DFT results

We ran r2SCAN on Au₂Ga₂Bi in #139 and found that its Bader partial charge averaged over Au sites is -0.83 e, its Bader partial charge averaged over Ga sites is 0.56 e and its Bader partial charge averaged over Bi sites is 0.54 e.
When Y₄MgCu₃ in #47 is calculated with r2SCAN, the density of electronic states at εF is 0.63 per eV per atom.
We ran r2SCAN on Sr₂MgIr₄Ga₃ in #115 and found that its average atomic basin volume of strontium from Bader analysis is 17.4 Å^3, its average atomic basin volume of magnesium from Bader analysis is 5.9 Å^3, its average atomic basin volume of iridium from Bader analysis is 27.0 Å^3 and its average atomic basin volume of gallium from Bader analysis is 14.6 Å^3.
We ran r2SCAN on Ca₂Au₂Zn in #71 and found that its volume-normalised absorption cross-section of a small spherical particle in water over 400–700 nm is 32 μm²/μm³ and its volume-normalised absorption cross-section of a small spherical particle in water over 700–1350 nm is 4.9 μm²/μm³.